DFT results

[r²SCAN] Zr₃O (R32): DOS near EF (about ±0.4 eV) = 0.565 states/eV per atom
[PBEsol] Ti₃Ni₄Ge₄ (Immm), at p = 6 GPa (remark: doubtful: the average over energy may be far from the value at the Fermi level itself, and can even change the other way): DOS near EF (about ±0.4 eV) = 0.576 states/eV per atom